Experimentally, BaClI (Pnma) has a density of 4.6 g/cm³ (Eu-doped). When BaClI (F-43m) is calculated with GGA-PBEsol, the mass density is 4.199 g/cc, the average nearest-neighbor distance ⟨dNN⟩ is 3.376 angstrom, the a is 7.797 angstrom and the average distance from the Ba site to its 8 nearest neighbors is 3.376 angstrom.
When Li2BiGaO4 (P-3m1) is calculated with r²SCAN, the mass density is 5.412 g/cc, the average nearest-neighbor distance ⟨dNN⟩ is 1.886 angstrom, the a is 3.278 angstrom, the lattice constant c is 11.75 angstrom and the average distance from the Li site to its 2 nearest neighbors is 1.774 angstrom.
When AgSn8Sb (C222) is calculated with GGA-PBEsol, the mass density is 7.343 g/cc, the average nearest-neighbor distance ⟨dNN⟩ is 2.915 angstrom, the a is 6.494 angstrom, the b is 12.36 angstrom, the lattice constant c is 6.646 angstrom and the average distance from the Ag site to its 8 nearest neighbors is 2.896 angstrom.
We ran DFT-LDA on Hf2PtNiSi4 (Pm) and found that its mass density is 9.788 g/cc, its average nearest-neighbor distance ⟨dNN⟩ is 2.408 angstrom, its a is 5.434 angstrom, its b is 3.653 angstrom, its lattice constant c is 6.179 angstrom and its lattice angle β of the conventional cell is 90.15 °.
Measurements on WO3 (P21/c) find a density of 7.16 g/cm³ (crystalline, approximate). When WO3 (P-421m) is calculated with GGA-PBE, the mass density is 6.723 g/cc, the average nearest-neighbor distance ⟨dNN⟩ is 1.797 angstrom, the a is 7.624 angstrom, the lattice constant c is 3.941 angstrom and the d_min(W–any atom) is 1.771 angstrom.
When CuI2 (P4_2/nmc) is calculated with r2SCAN+D3(BJ), the mass density is 5.488 g/cc, the average nearest-neighbor distance ⟨dNN⟩ is 2.535 angstrom, the a is 3.960 angstrom, the lattice constant c is 12.25 angstrom and the average distance from the Cu site to its 4 nearest neighbors is 2.535 angstrom.
As measured, AlAs (F-43m) has a density of 3.7 g/cm³. When AlAs (P6_3/mmc) is calculated with GGA-PBEsol, the mass density is 3.865 g/cc, the average nearest-neighbor distance ⟨dNN⟩ is 2.446 angstrom, the a is 4.237 angstrom, the lattice constant c is 5.634 angstrom and the average distance from the As site to its 5 nearest neighbors is 2.594 angstrom.
In the lab, TiZn (Pm-3m) shows a = 3.146 Å (B2 (CsCl type)). When B2 TiZn (Pm-3m) is calculated with GGA-PBEsol, the mass density is 6.312 g/cc, the average nearest-neighbor distance ⟨dNN⟩ is 2.685 angstrom, the a is 3.100 angstrom and the average distance from the Ti site to its 8 nearest neighbors is 2.685 angstrom.